DFT results

Crystal; Case; Method; Substitution energy [eV]
eulytine-type Bi₄Ge₃O₁₂; silicon replacing bismuth (Si_Bi), 1 out of 8; MACE-MPA-0 (machine-learned potential); -0.93